crystal	case	theory	remark	lattice thermal conductivity at 300 K (with only the defect's mass change) [W/(m K)]	lattice thermal conductivity at 300 K (with only the defect's force-constant change) [W/(m K)]
diamond (carbon)	substitutional fluorine dopant, charge-neutral paramagnetic centers with 1 unpaired electron, N_def = 1×10^20 cm^-3	PBEsol (partly with r²SCAN force constants) + T-matrix and Boltzmann transport	the same calculation in r2SCAN missed its lab check; leaves out scattering by the defect's spin or reorientation; from a small supercell, whose images affect the defect strongly	1630	660